At the PBEsol + Boltzmann transport with a constant relaxation time level, Li2BaMg2Ge2 [R-3m] (r2SCAN structure) (remark: the same calculation in r2SCAN missed its lab check on Hall coefficients for a constant mean free path) shows a low-field ordinary Hall constant at 295 K for a field applied along the a direction (positive if hole-like) of -27.9 ×10⁻¹⁰ m³/C, a low-field ordinary R_H (295 K, H ∥ c) of 34.8 ×10⁻¹⁰ m³/C and a direction-averaged ordinary low-field Hall coefficient R_H at 295 K (negative for electrons) of -7.00 ×10⁻¹⁰ m³/C.
According to r2SCAN+rVV10, polar orthorhombic (Pca2_1) Hf0.5Zr0.5O2, Ca on 3.12% of cation sites, compensating O vacancies on 1.56% of O sites, uncompensated O vacancies on 3.12% of O sites (no applied stress, one SQS realization with cell contents Zr16Hf15CaO61) has a volume per cation of 33.47 Å^3 and a mean polar off-site displacement of the anion sublattice from fluorite of 0.264 Å.